Simulation summary

At the r2SCAN level, Ta (Im-3m) (under uniaxial compression along [110], all other stress components relaxed) shows a relative volume change at 11.2% compressive strain of -1.2 %, a relative volume change at 12% compressive strain of -1.0 %, a relative volume change at 12.5% compressive strain of -0.8 %, a relative volume change at 13% compressive strain of -0.6 % and a relative volume change at 14% compressive strain of -0.1 %.

At the PBEsol ΔSCF on r²SCAN+rVV10 geometries level, a surface O atom (bonded to H and 2 Al, and to N of the adsorbate; donating 2 H bonds to O; level with the adsorbate-free surface's top heavy atom) beside intact adsorbed NH on hydroxylated α-Al2O3(0001) (15.3 bridging OH/nm²) (surface coverage 0.73 nm⁻²) (remark: at best metastable, as a reacted form is lower) shows an O 1s core ionization energy (relative to the vacuum level of the surface with no adsorbate, calibrated using one experimental peak) of 537.61 eV and a ΔBE(O 1s) vs. the substrate peak of 3.27 eV.

According to r2SCAN, the V_Au-W_Au associate in face-centered cubic Au (at the global minimum of its migration energy profile) (remark: the same calculation in PBEsol missed its lab check) has a lowest principal value of the force dipole tensor (positive when it dilates the crystal) of -8.8 eV, a P2, elastic dipole tensor eigenvalue with P1 ≤ P2 ≤ P3 (positive for expansion) of -8.1 eV and a largest principal value of the elastic dipole tensor (positive for lattice expansion) of -8.1 eV.

At the BEEF-vdW on rescaled rev-vdW-DF2 geometries level, substitutional Ag at a top-layer Si site of the Si-terminated PtSi(011) surface (c > a > b cell setting) (remark: the same calculation in rev-vdW-DF2 missed its lab check on pure metals; run without spin, though it may be magnetic) shows a substitutional energy of Ag at the Si site (μ_Ag and μ_Si from the pure solids) of 0.37 eV and a segregation energy ΔE_seg referenced to a like site 5.1 Å beneath the surface (negative values favour this site) of -0.81 eV.

According to r2SCAN, an O atom (bonded to 1 In and 2 Ga; 2.65 Å from the defect) at an O vacancy holding one H (charge +1; as H on metal; the missing O was bonded to 2 In, 1 Ga and 1 Zn; nearest metals Ga at 2.0 Å, In at 2.0 Å, In at 2.5 Å, Zn at 2.8 Å and Zn at 3.5 Å) in low-density non-crystalline InGaZnO4 (mass density 4.75 g/cm³) (remark: not checked against measurements; a learned potential made the glass; without the cell's charged background, about 0.2 eV higher per unit of positive charge; with the core hole its sign may differ) has an initial-state O 1s core-level binding energy shift relative to the O average in the defect-free film of 0.14 eV and an initial-state contribution to the O 1s binding energy shift, referenced to the same atom with no defect present of 0.02 eV.

According to HSE06, Cu_Ga in wurtzite GaN (charge +1, spin 3/2, about C3v symmetry, nucleus: N with 1 Cu at 1.96 Å and 3 Ga at 1.97 Å, 1.96 Å from the atom with the most spin) has an isotropic ¹⁴N hfcc of 10.1 MHz, a nitrogen-14 anisotropic hyperfine parameter (A∥ − a)/2 of 5.40 MHz, a ¹⁴N nuclear quadrupole coupling constant of 1.99 MHz, an electric field gradient asymmetry parameter of 0.00, a spin-up minus spin-down electron count in the atom's Voronoi cell of 0.424 electrons and a s-projected spin magnetization within the atom's PAW sphere of 0.016 electrons.

At the scalar-relativistic r²SCAN level, the Rb + Os system (two neutral atoms in free space) (lowest-energy state found, classical scattering from the repulsive branch, as a function of c.m. collision energy) (remark: not checked against measurements) shows a σm at 100 eV of 4.98 Å², a σm at 300 eV of 3.26 Å², a σm at 1000 eV of 1.86 Å² and a σm at 3000 eV of 1.03 Å².

According to ωB97M-V//ωB97X-D3(BJ), the dissociation of gaseous Mo(C6H6)(CO)2⁻ into Mo(C6H6)(CO)⁻ and CO (remark: not checked against measurements) has a ΔE_diss(0 K) of 2.31 eV.

At the r²SCAN-D4//ωB97X-D3(BJ) level, the gas-phase dissociative ionization e⁻ + GeH(OMe) → Ge(OMe)⁺ + H + 2 e⁻ (remark: not checked against measurements) shows a thermodynamic threshold (T = 0 K) of 9.40 eV.

According to harmonic transition-state theory on optB88-vdW//rev-vdW-DF2, SiCl2I_ads → SiClI_ads + Cl_ads on silicon-terminated tetragonal WSi2(112) (remark: the same calculation in rev-vdW-DF2 missed its lab check on barriers; the saddle has no imaginary mode on a rigid slab) has a log10(kf/s⁻¹) at 200 °C of 10.1, a log10(kf/s⁻¹) at 300 °C of 10.5, a log10(kf/s⁻¹) at 400 °C of 10.8 and a log₁₀(k_−1/s⁻¹), reverse step, per site with θ = 1 for each reacting adsorbate, T = 300 °C of 7.1.

At the r²SCAN-D4//ωB97X-D3(BJ) level, the PF + Br⁻ channel of DEA to gaseous PFBr (remark: not checked against measurements) shows a thermodynamic threshold (T = 0 K) of -0.35 eV.

According to HSE06, an O atom (bonded to 1 Al at 1.74 Å and 2 Hf at 1.99 to 2.76 Å; 3.2 Å from the defect's centre; 1.3 Å into the amorphous Al2O3 from the interface) at an O vacancy (charge -2; 0.5 Å into the amorphous Al2O3 from the interface) in a stack of non-crystalline HfO2 layer over a non-crystalline Al2O3 underlayer (remark: one small model of the interface) has a net charge on O from ground-state IAO population analysis of -0.81 e.

According to r²SCAN on HSE06 geometries, interstitial C in beta-Si3N4 (P63/m) (charge +3, spin 1/2, about Cs symmetry, nucleus: N with 3 Si at 1.72 to 1.75 Å, 2.61 Å from the atom with the most spin) (remark: in a test radical the isotropic part was over 25% off the all-electron value) has an isotropic ¹⁴N hfcc of 4.95 MHz and a nitrogen-14 anisotropic hyperfine parameter (A∥ − a)/2 of 1.22 MHz.

At the r2SCAN level, YNi2Ge2 (I4/mmm) (remark: not checked against measurements) shows an electron-phonon coupling constant λ of 0.449, a transport electron-phonon coupling constant λtr along a of 0.542, a transport EPC constant λtr (c axis) of 0.419 and a logarithmic mean phonon energy, ω_log of 12.8 meV.

According to harmonic transition-state theory on rev-vdW-DF2, the elementary step AlH(CH3)2F* + TiF3* → Al(CH3)2F* + TiHF3* on the Al-terminated (110) surface of γ-TiAl (remark: this method missed its lab check on barriers) has a log₁₀(k_−1/s⁻¹), reverse step, per site with θ = 1 for each reacting adsorbate, T = 300 °C of 9.2.

At the ωB97M-V//ωB97X-D3(BJ) level, gaseous AsHBr⁺ (cation of: bromohydridoarsenic) shows a 2S+1 (ground state) of 1.

According to DD-PBE0, interstitial O in amorphous In-Ga-Zn oxide (In:Ga:Zn = 5:1:6) (at a site where it rests at charge 0 as a peroxide ion, with O bonded to Ga at 1.88 Å, Zn at 1.98 Å, and O bonded to Zn at 1.98 Å, Zn at 2.01 Å, Fermi level at the conduction band minimum, against ½O2) (remark: a learned potential made the glass; not checked against measurements, and a related check on crystals missed; one site in one model; includes a lasting rearrangement of the glass) has an energy of formation for charge state -2 of -1.35 eV.

At the r²SCAN+rVV10 level, Ta in place of Al at the 180° domain wall on (21-30) in wurtzite AlN (an IDB* with a kink every 2½ cells, whose step moves those kinks, charge +2, one defect per 82 Å² of wall) (remark: not checked against measurements; uncorrected for its images' field, which can attract the wall) shows a defect–wall interaction energy, with attraction counted as positive of 0.098 eV and an absolute energy difference between the two domains of 0.000 eV.

According to optB88-vdW on rev-vdW-DF2 geometries, an ordered monolayer of the thiol C4H10S (R-SH → RS* + ½ H2, R = butyl) on pristine (0001) facet of Co (4.76 molecules per square nanometre, with 1 in the computational cell) (remark: not checked against measurements) has an energy change per molecule on reaction of the gas with the uncoated surface (negative if energy is released) of -2.03 eV.

According to ωB97M-V//ωB97X-D3(BJ), vapor-phase SnH2(NH2) splitting into neutral SnH2 and NH2 fragments (remark: not checked against measurements) has a BDE(0 K) of 2.08 eV.

According to HSE06, F interstitial in amorphous In-Zn-O (In:Zn = 5:1) (at a site where it rests at charge -1 as a fluoride ion, with F bonded to In at 2.29 Å, Zn at 2.30 Å, In at 2.35 Å, In at 2.65 Å, Fermi level at the conduction band minimum, against ½F2) (remark: a learned potential made the glass; not checked against measurements; one site in one model) has an energy of formation for charge state -1 of -2.97 eV.

According to HSE06, Br adatom on free-standing monolayer 2H-MoS2 (remark: not checked against measurements) has a binding energy of the free neutral atom to the sheet (positive if bound) of 0.39 eV.

At the ωB97M-V//r²SCAN+rVV10 level, the reaction BuCCH → C6H9* + H* (by C-H scission, opening one of the surface's Si-O bonds; BuCCH = 1-hexyne) on amorphous SiO2 with 4.1 OH per 100 Å² of surface (slab cell with a surface area of 1.45 nm²) (remark: not checked against measurements; one patch of a glass that a learned potential made; the slab has a lower form) shows an E(adsorbed products) − E(separated reactants), with the surface annealed of -0.33 eV.

According to LAK on r²SCAN geometries, F-43m GaAs containing 8.1×10²⁰ cm⁻³ of C_Ga defects (3.7% of Ga sites) (periodically doped with neutral impurities, r2SCAN cell parameters from before doping, excluding SOC) (remark: not checked against measurements) has a L-valley energy relative to the conduction band minimum in the undoped host of 0.272 eV.